Simulation summary

Ta (space group Im-3m), Cr on Ta's site by PBEsol + defect scattering theory (remark: it's magnetic in only some functionals) => residual resistivity in the dilute limit 0.491 μΩ cm per at.%
Al2O3/GaN(0001) interface with a nearby oxygen vacancy, 3.2 Å into the amorphous Al2O3 from interface 2, the N face, (000-1), of GaN against Al2O3, at a site bonded to 3 Al, Fermi level at the VBM of GaN, against O2 molecules by HSE06 hybrid DFT (remark: one site in one model; not checked against measurements) => formation energy (charge +1) 3.32 eV, formation energy (charge 0) 6.45 eV
a-GaZnO (Ga:Zn = 1:2), O atom (bonded to 1 Ga and 3 Zn; 2.86 Å from the defect) at an O vacancy holding one H (charge -1; as H on metal; the missing O was bonded to 1 Ga and 3 Zn; nearest metals Zn at 1.5 Å, Zn at 1.6 Å, Zn at 1.8 Å, Zn at 2.0 Å and Zn at 3.3 Å) by r2SCAN meta-GGA (remark: not checked against measurements; a learned potential made the glass; metals trap two of the electrons, and in HSE06 such forms are almost never as stable as charge +1; without the cell's charged background, about 0.2 eV higher per unit of positive charge; with the core hole its sign may differ) => initial-state O 1s binding-energy shift (relative to its element's mean in the defect-free film) 0.29 eV, initial-state O 1s binding-energy shift (relative to the same atom without the defect) -0.04 eV
H-covered Ge(110), neutral Sn atom on Ge's site, 1.36 nm² cell by HSE06-D3(BJ)//r2SCAN+rVV10 (remark: r2SCAN+rVV10 missed its lab check) => segregation energy from the sixth atomic layer to the top atomic layer (negative if favourable) 0.07 eV, segregation energy from the sixth atomic layer to the second atomic layer (negative if favourable) -0.03 eV, segregation energy from the sixth atomic layer to the third atomic layer (negative if favourable) -0.01 eV, segregation energy from the sixth atomic layer to the fourth atomic layer (negative if favourable) -0.01 eV